Computed values

thermal ALD of PtSi on Si-terminated PtSi(011) (axes b < a < c) from Pt(PF3)4, then SiH4, then H2 (doses: 10 Pa for 2 s then 100 Pa for 10 s then 100 Pa for 10 s, with 5 s purges) was studied in a mean-field microkinetic model on optB88-vdW//rev-vdW-DF2 (worse than guessing on published processes) (remark: this model missed its lab check; growth from the precursor alone may be false; its growth probably isn't truly self-limited; saturation is unsure, as dense layers rebuild the surface; no growth of PtSi; that may be false, as this functional puts deposition too far uphill), where its net Pt growth per cycle (100 °C) equals 0.00 atoms/nm² and its net Si growth per cycle (100 °C) equals 0.00 atoms/nm².